Compound	System	Method	Remark	Adsorption energy penalty vs. the clean surface (positive = weaker binding) [eV]
HCO adsorbed on (0001)-oriented ruthenium after prior adsorption of 1.3 C₅H₅ groups per nm²	lateral cell area: 1.59 nm²	r2SCAN+rVV10//rev-vdW-DF2	the same calculation in rev-vdW-DF2 missed its lab check on clean surfaces; an adsorbed state may be short-lived; the clean surface's cell may differ in width	0.01
Mo(N(CH3)2)4 adsorbed on Mo(321) precovered with 5.4 CH3 per nm²	lateral cell area: 1.67 nm²	r2SCAN+rVV10//rev-vdW-DF2	the same calculation in rev-vdW-DF2 missed its lab check on clean surfaces; the layer rearranges into a higher form than its reference, and a lower one may exist; an adsorbed state may be short-lived; the search may have missed a lower arrangement of the layer	2.24